trigonal Ba2N2O12Si6Sr (P-3) | DFT (r2SCAN) | vibrational free energy at 50 K: 90 meV/atom | vibrational free energy at 100 K: 88 meV/atom | vibrational free energy at 200 K: 80 meV/atom | vibrational free energy at 298 K: 65 meV/atom | vibrational free energy at 600 K: -12 meV/atom | vibrational free energy at 1000 K: -165 meV/atom
rhombohedral AgO6SbSr3 (R-3c) | DFT (r2SCAN) | vibrational free energy at 50 K: 51 meV/atom | vibrational free energy at 100 K: 48 meV/atom | vibrational free energy at 200 K: 34 meV/atom | vibrational free energy at 298 K: 11 meV/atom | vibrational free energy at 600 K: -97 meV/atom | vibrational free energy at 1000 K: -297 meV/atom
monoclinic Co2MnSe4 (C2/m) | DFT (r2SCAN) | vibrational free energy at 50 K: 31 meV/atom | vibrational free energy at 100 K: 28 meV/atom | vibrational free energy at 200 K: 10 meV/atom | vibrational free energy at 298 K: -18 meV/atom | vibrational free energy at 600 K: -149 meV/atom | vibrational free energy at 1000 K: -382 meV/atom
orthorhombic AgCrS4Sn (Imma) | DFT (r2SCAN) | vibrational free energy at 50 K: 39 meV/atom | vibrational free energy at 100 K: 36 meV/atom | vibrational free energy at 200 K: 20 meV/atom | vibrational free energy at 298 K: -6 meV/atom | vibrational free energy at 600 K: -126 meV/atom | vibrational free energy at 1000 K: -344 meV/atom
cubic Eu3F10Rb (Fm-3m) | DFT (r2SCAN) | vibrational free energy at 50 K: 41 meV/atom | vibrational free energy at 100 K: 38 meV/atom | vibrational free energy at 200 K: 23 meV/atom | vibrational free energy at 298 K: -2 meV/atom | vibrational free energy at 600 K: -120 meV/atom | vibrational free energy at 1000 K: -334 meV/atom
monoclinic NaMg(SO4)F·2H2O (P21/m) | DFT (r2SCAN) | vibrational free energy at 50 K: 149 meV/atom | vibrational free energy at 100 K: 147 meV/atom | vibrational free energy at 200 K: 140 meV/atom | vibrational free energy at 298 K: 127 meV/atom | vibrational free energy at 600 K: 59 meV/atom | vibrational free energy at 1000 K: -77 meV/atom
trigonal Ir3Si2 (P-3m1) | DFT (r2SCAN) | vibrational free energy at 50 K: 42 meV/atom | vibrational free energy at 100 K: 39 meV/atom | vibrational free energy at 200 K: 24 meV/atom | vibrational free energy at 298 K: -1 meV/atom | vibrational free energy at 600 K: -117 meV/atom | vibrational free energy at 1000 K: -330 meV/atom
AgH3C5O3S (P-1) | DFT (r2SCAN) | vibrational free energy at 50 K: 164 meV/atom | vibrational free energy at 100 K: 162 meV/atom | vibrational free energy at 200 K: 154 meV/atom | vibrational free energy at 298 K: 142 meV/atom | vibrational free energy at 600 K: 82 meV/atom | vibrational free energy at 1000 K: -39 meV/atom